Compound, System, Theory, Remark, E_ads of the molecule (negative = bound) [eV]
bare tungsten(110), "tris(cyclopentadienyl)lanthanum adsorbed on a full inhibitor layer of butanethiol (bound by BuSH → C4H9S* + ½ H2; 6.1 per nm²), surface cell area 1.48 nm²", optB88-vdW//r²SCAN+rVV10, not checked against measurements, -0.81
clean TiN(100), "tricarbonyl(trimethylenemethane)ruthenium adsorbed on a full inhibitor layer of butylsilane (bound by SiH3(nBu) → SiC4H11* + ½ H2; 5.6 per nm²), surface cell area 1.78 nm²", r²SCAN+rVV10, not checked against measurements; its electronic state is in doubt, -0.30
amorphous HfO2 film surface with an areal OH density of 6.7/nm², "diethylzinc adsorbed on a full inhibitor layer of (dimethylamino)trimethylsilane (bound by SiMe3(NMe2) + H* → SiC3H9* + C2H7N; 2.5 per nm²), surface cell area 1.19 nm²", optB88-vdW//r²SCAN+rVV10, not checked against measurements; one patch of a glass that a learned potential made, -0.71
amorphous SiO2 film surface with an areal OH density of 4.1/nm², "MoO2Cl2 adsorbed on a full inhibitor layer of phenol (bound by phenol + OH* → C6H5O* + H2O; 4.1 per nm²), less one molecule per cell,, surface cell area 1.45 nm²", HSE06-D3(BJ)//r²SCAN+rVV10, not checked against measurements; one patch of a glass that a learned potential made; the slab has a lower form, -0.66